According to TPSS, Hg2Cd3S3Se2 (#160) has a calculated minimum vertical band gap of 0.181 eV. At the OFR2 level, Mn2Cu9Sb (#123) (under 1.5 GPa pressure) shows a net spin moment of 0.7 Bohr magnetons per atom.